[r2SCAN meta-GGA] wurtzite gallium(III) nitride, B–Mn complex (BGa–MnGa), charge state -1, C1 symmetry: smallest bond length r(B–N) at the defect centre = 1.585 Å, net integrated spin magnetization = 5 Bohr magnetons